Task: estimate the r2SCAN meta-GGA result for KMg(NH)(NH<sub>2</sub>) (Pnma).
Answer: strongest infrared line 497 cm-1, strongest infrared line's intensity 477 km/mol, total infrared intensity 2075 km/mol and highest polar longitudinal frequency 3511 cm-1

Task: estimate the r²SCAN+rVV10 and r²SCAN result for SrBr<sub>2</sub>·6H<sub>2</sub>O (P321).
Answer: strongest infrared line 3524 cm-1, strongest infrared line's intensity 5646 km/mol, total infrared intensity 16882 km/mol and highest polar longitudinal frequency 3666 cm-1

Q: What does r2SCAN meta-GGA give for Sr<sub>3</sub>UO<sub>6</sub> (P2<sub>1</sub>/c)?
A: The strongest infrared line is 483 cm-1, the strongest infrared line's intensity is 1415 km/mol, the total infrared intensity is 7435 km/mol and the highest polar longitudinal frequency is 660 cm-1.

Task: estimate the r²SCAN+rVV10 and r²SCAN result for SrTe<sub>2</sub>F<sub>10</sub> (C2/c).
Answer: strongest infrared line 394 cm-1, strongest infrared line's intensity 474 km/mol, total infrared intensity 3966 km/mol and highest polar longitudinal frequency 634 cm-1

Q: What does r2SCAN meta-GGA give for Ag<sub>3</sub>NSeO<sub>3</sub> (R3c)?
A: The strongest infrared line is 756 cm-1, the strongest infrared line's intensity is 1215 km/mol, the total infrared intensity is 3162 km/mol and the highest polar longitudinal frequency is 794 cm-1.

Q: What does r²SCAN+U and HSE06 give for LaCrWO<sub>6</sub> (P-31c)?
A: The strongest infrared line is 430 cm-1, the strongest infrared line's intensity is 4096 km/mol, the total infrared intensity is 10488 km/mol and the highest polar longitudinal frequency is 743 cm-1.

Task: estimate the r2SCAN meta-GGA result for Al4CON2 (I-42m).
Answer: strongest infrared line 647 cm-1, strongest infrared line's intensity 3155 km/mol, total infrared intensity 8404 km/mol and highest polar longitudinal frequency 945 cm-1

Q: What does r2SCAN meta-GGA give for Rb<sub>4</sub>PbO<sub>4</sub> (P-1)?
A: The strongest infrared line is 488 cm-1, the strongest infrared line's intensity is 531 km/mol, the total infrared intensity is 3031 km/mol and the highest polar longitudinal frequency is 565 cm-1.

Task: estimate the r²SCAN+U and HSE06 result for MgFeGa<sub>4</sub>O<sub>8</sub> (Cm).
Answer: strongest infrared line 356 cm-1, strongest infrared line's intensity 1730 km/mol, total infrared intensity 8774 km/mol and highest polar longitudinal frequency 720 cm-1

Task: estimate the PBEsol+U result for NaEu(C<sub>2</sub>O<sub>4</sub>)(SO<sub>3</sub>)·3H<sub>2</sub>O (P-1).
Answer: strongest infrared line 3067 cm-1, strongest infrared line's intensity 2268 km/mol, total infrared intensity 17294 km/mol and highest polar longitudinal frequency 3544 cm-1

Task: estimate the r²SCAN+U and HSE06 result for CoFeAlO4 (P4122).
Answer: strongest infrared line 375 cm-1, strongest infrared line's intensity 942 km/mol, total infrared intensity 5422 km/mol and highest polar longitudinal frequency 737 cm-1

Task: estimate the r2SCAN meta-GGA result for BiAlNi2Zr2 (I-42d, #122).
Answer: strongest infrared line 236 cm-1, strongest infrared line's intensity 466 km/mol, total infrared intensity 1959 km/mol and highest polar longitudinal frequency 310 cm-1

Task: estimate the r2SCAN meta-GGA result for γ-Bi<sub>2</sub>WO<sub>6</sub>.
Answer: strongest infrared line 700 cm-1, strongest infrared line's intensity 1458 km/mol, total infrared intensity 12630 km/mol and highest polar longitudinal frequency 985 cm-1

Q: What does r2SCAN meta-GGA give for LiHoS<sub>2</sub> (R-3m)?
A: The strongest infrared line is 183 cm-1, the strongest infrared line's intensity is 1480 km/mol, the total infrared intensity is 2171 km/mol and the highest polar longitudinal frequency is 362 cm-1.

Task: estimate the r²SCAN+rVV10 and HSE06 result for Rb<sub>2</sub>MnP<sub>2</sub>S<sub>6</sub> (P2<sub>1</sub>/c).
Answer: strongest infrared line 607 cm-1, strongest infrared line's intensity 634 km/mol, total infrared intensity 2761 km/mol and highest polar longitudinal frequency 643 cm-1

Q: What does r2SCAN meta-GGA give for Mg<sub>3</sub>Si<sub>9</sub>B<sub>36</sub>C (R3m)?
A: The strongest infrared line is 126 cm-1, the strongest infrared line's intensity is 1490 km/mol, the total infrared intensity is 9286 km/mol and the highest polar longitudinal frequency is 1092 cm-1.